DFT results

Formula, Symmetry, System, Method, Remark, Result
Al₄CuRh₃, Pmmm, "neutral Al-on-Rh antisite defect (site 1 of 2), 32-atom simulation cell, with respect to the elemental phases", r2SCAN+D3(BJ)-ATM, -, formation energy E_f 2.52 eV
HfCoGe, Pnma, "(100) surface, 6.4 Å film", hybrid DFT (HSE06), -, mean density of states in a window of roughly ±0.2 eV centred on EF 0.391 states/eV per atom
VTi₂O₆, Pnnm, "(0 1 0) slab, 9.9 Å thick film", hybrid DFT (HSE06), -, electron affinity (EA) 4.47 eV
Rb₄OBr₂, I4/mmm, "(1 0 0) slab, 8.1 Å thick film", DFT (PBEsol), -, ionization energy 2.25 eV
Ba₅Ge₂Bi, I4/mcm, "neutral interstitial Ge, simulation box of 32 atoms", DFT (PBEsol), -, mean density of states in a window of roughly ±0.4 eV centred on EF 0.543 states/eV per atom
Sr4GeS5, I4, -, hybrid DFT (HSE06), -, theoretical largest spacing between adjacent energy levels near the Fermi level 3.201 eV; theoretical energy gap between occupied and unoccupied states 3.201 eV
InCa₆O₈, Fm3̄m, "neutral B interstitial, simulation box of 30 atoms", DFT (r2SCAN), "doubtful: the average over energy may be far from the value at the Fermi level itself, and can even change the other way", mean density of states in a window of roughly ±0.4 eV centred on EF 0.086 states/eV per atom
ordered AuBr₀.₅I₀.₅, P4₂cm, "ultrathin sheet, 1 layer thick", DFT (r2SCAN), -, conduction-band effective mass 1.34 m₀
Tl₃Lu₅, P6₃/mcm, -, DFT (r2SCAN), -, a-axis length 8.773 Å; unit-cell parameter c 6.441 Å
SnGeSi₄, I4̄m2, -, DFT (PBEsol), -, lowest zone-center optical phonon frequency (negative if imaginary) 75.12 cm⁻¹
CoAuNa₂O₄, Amm2, "(0 1 0) slab, 7.2 Å thick film", DFT (r2SCAN), not the ground state, electron affinity (EA) 3.65 eV
Ta₈Ti, I4/mmm, -, hybrid DFT (HSE06), doubtful: it includes the strain energy of another functional's geometry, formation enthalpy 0.04 eV atom⁻¹
SnCdPb₂Te₄, R3m, -, DFT (r2SCAN), -, hole conductivity effective mass (directional harmonic mean) 0.239 m₀
LaPTe, -, "slab model of the (010) surface, thickness: approx. 8 Å, indexing: ordered cell", hybrid DFT (HSE06), -, theoretical electronic band gap 0.38 eV
CaSr₄Ba₇, P3̄m1, "(101̄0) slab, 11.7 Å thick film", DFT (r2SCAN), -, surface energy 0.41 J/m^2
FrAsTeO₆, P312, -, HISS, -, theoretical largest spacing between adjacent energy levels near the Fermi level 5.850 eV; theoretical energy gap between occupied and unoccupied states 5.850 eV